Calculated properties

ordered Mg0.4Hg0.4Zn0.2S in I-4m2; DFT-PBEsol; min. optical phonon freq. at Γ (imag. as negative): 27.14 1/cm
ordered CuIn0.5Ga0.5SeTe in C2; PET-OMat-S (machine-learned potential); min. optical phonon freq. at Γ (imag. as negative): 51.44 1/cm
Zn3BeS2Se2 in Cmm2, under biaxial strain of +0.5% in the (001) plane; DFT-r2SCAN; min. optical phonon freq. at Γ (imag. as negative): 83.44 1/cm; average ε∞: 5.743; direction-averaged n(0): 2.397
CuGeAsSe in R3m; DFT-r2SCAN (remark: metallic, and in good metals electrons carry most of the heat; the lattice part leaves out scattering by electrons, so may be too high); min. optical phonon freq. at Γ (imag. as negative): 56.57 1/cm; average κL at 300 K: 13.92 W/mK; in-plane (⊥ c) lattice thermal conductivity at 300 K: 14.83 W/mK; directionally averaged lattice thermal conductivity at 300 K without isotope scattering: 14.31 W/mK